First-principles data

[PBEsol] Co3Ag2Cu2 (Cm): shortest center-to-vertex distance in the Cu coordination polyhedron = 2.463 Å, first-shell Cu bond distance (max.) = 3.136 Å
[PBEsol] ordered In0.5Ga0.5Al5N5As (P1), +3% uniaxial strain along [100]: near-Fermi-level density of states (DOS, window half-width ≈ 0.4 eV) = 0.080 states/eV per atom, E_strain = 4.950 meV per atom, applied uniaxial stress (σ > 0 for tension) = 4.424 GPa
[PBEsol] RhCu7 (P2/m): mean Rh-site bond distance (CN = 12) = 2.567 Å
[SevenNet-0 (machine-learned potential)] K2ZrCl4Br2 (I4/m): G_VRH = 3.01 GPa, polycrystalline Young's modulus (Hill) = 7.93 GPa, C11 = 10.67 GPa, C12 = 3.41 GPa, C13 = 6.25 GPa, C33 = 14.46 GPa